Computed values

compound & case & functional & remark & ΔBE(O 1s) relative to the O mean in the defect-free film [eV] \\
\hline
amorphous ternary oxide containing gallium and zinc in a mole ratio of 1 to 2 & O atom (neighbours Ga at 1.82 Å (which has 4 O), Zn at 1.92 Å (4 O), Zn at 1.94 Å (4 O)), defect-free, melt-quenched sample 3 & r²SCAN ΔSCF & not checked against measurements; a learned potential made the glass & -0.66 \\